compound; symmetry; system; theory; remark; result; experimental value
tetragonal NaAgAl2S4; I-4, No. 82; (001) biaxial strain, ε = +2%; HISS; -; "computed E_g (direct) 4.382 eV; energy relative to the unstrained structure 2.516 meV atom⁻¹; mean biaxial stress (tension positive) 0.919 GPa"; -
orthorhombic Y2AlN3; Immm, No. 71; -; DFT-r2SCAN; -; computed E_g (direct) 1.609 eV; -
orthorhombic BaPbSnO4; Cmcm, No. 63; -; TASK; -; computed E_g (direct) 4.230 eV; -
cubic MgO (magnesium monoxide); F-43m, No. 216; -; DFT-HSE06; -; computed E_g (direct) 5.192 eV; MgO (Fm-3m): band gap 7.8 eV (direct)
rhombohedral GaAl2BP4; R3m, No. 160; (0001) biaxial strain, ε = -2.4%; MVS; -; computed E_g (direct) 1.653 eV; -
tetragonal ordered In0.8Al0.2As; I-4m2, No. 119; -; r2SCAN+rVV10; -; computed E_g (direct) 0.457 eV; -
ZrTi2Se6; R-3; +4.5% biaxial strain in the (0001) plane; r2SCAN+rVV10; doubtful: the gap is so narrow that the bands may be crossed or inverted; computed E_g (direct) 0.220 eV; -
trigonal MgZn2SeTe2; P3m1, No. 156; [0001] axis strained by +3.6%, remaining dimensions unchanged; SCAN0; -; computed E_g (direct) 2.171 eV; -
tetragonal FrGaO2; I-42d, No. 122; -; AM05; -; computed E_g (direct) 2.837 eV; -
rhombohedral ordered PbS0.125Se0.375Te0.5; R-3m, No. 166; -; WC; -; computed E_g (direct) 0.467 eV; -
monoclinic K4BaSnSe2Te2; Pm, No. 6; -; DFT-HSE06; -; computed E_g (direct) 1.837 eV; -
tetragonal Mg5ZnO6; P4/mmm, No. 123; -; DFT-HSE06; -; computed E_g (direct) 5.535 eV; -